- Ni4MgGe (space group #187): LAK calculated band gap 0.00 eV
- FeGeSi (space group #69), biaxially strained by +3% in the (001) plane, cell otherwise fixed: PBEsol calculated band gap 0.00 eV